1. Sc2Mn3Cd4 (space group Fmmm): SevenNet-0 (machine-learned potential) (remark: doubtful: it relaxed to a cell whose proportions differ from the given one's by over 8%) maximum phonon frequency at Γ (simulation cell) 199.6 cm⁻¹
2. VPd2Ag (space group P4/mmm), (110) surface, 9.8 Å film: r2SCAN surface formation energy 1.61 J/m2
3. orthorhombic LaPdGa2Si (space group #44): PBEsol bulk modulus K 106 GPa
4. rhombohedral magnesium metastannate (space group #161), (11-20)-oriented surface, thickness t = 5.3 Å: HSE06 theoretical lowest direct bandgap 3.014 eV
5. Zr3VN4 (space group Pm-3m): HSE06 (remark: not the ground state; doubtful: it includes the strain energy of another functional's geometry) formation energy per atom -1.80 eV atom⁻¹
6. Ir3NiB3 (space group R-3): PET-OMat-S (machine-learned potential) elastic tensor component C44 100.9 GPa, ν_VRH 0.358
7. orthorhombic Mg2Rh (space group #63), Va_Mg^{0} (12-fold site), 36-atom supercell: MS-PBEl mean density of states in a window of roughly ±0.4 eV centred on EF 0.320 states/eV per atom
8. orthorhombic SrMgPtGa2 (space group #44), (100)-oriented surface, thickness t = 6.5 Å: PBEsol surface formation energy 1.01 J/m2
9. MgZn3SSe3 (space group P3m1), (11-20) surface, 9.9 Å film: LDA (remark: doubtful: it includes the strain energy of another functional's geometry) surface formation energy 0.45 J/m2
10. In3AsS2 (space group Immm), neutral As vacancy, 30-atom cell: optPBE-vdW mean density of states in a window of roughly ±0.4 eV centred on EF 0.258 states/eV per atom
11. tetragonal InAu2Sb (space group #123), (110)-oriented surface, thickness t = 11.2 Å: r2SCAN+SOC (remark: doubtful: it includes the strain energy of another functional's geometry) surface formation energy 0.46 J/m2
12. orthorhombic PdAgO3 (space group #65), Pd_Ag^{0} (8-fold site), 30-atom supercell: MGGAC (remark: doubtful: the average over energy may be far from the value at the Fermi level itself, and can even change the other way) mean density of states in a window of roughly ±0.4 eV centred on EF 0.398 states/eV per atom
13. rhombohedral AuBi2Te (space group #166), Au_Bi^{0}, 28-atom supercell: vdW-DF mean density of states in a window of roughly ±0.4 eV centred on EF 0.515 states/eV per atom
14. hexagonal RuSn8 (space group #189): PBEsol+DMFT maximum dynamically screened moment of a d shell in the paramagnetic state 0.092 μ_B, max. instantaneous d moment 1.443 μ_B, quasiparticle mass enhancement 1/Z 1.032
15. tetragonal Mg2YPd5 (space group #139), Sn_Mg, 1/8 substitution: PBEsol mean density of states in a window of roughly ±0.4 eV centred on EF 0.333 states/eV per atom
16. tetragonal Mg2Sn5 (space group #127), Pb_Sn (site 1 of 2), x_Pb = 10%: r2SCAN (remark: doubtful) mean density of states in a window of roughly ±0.4 eV centred on EF 0.419 states/eV per atom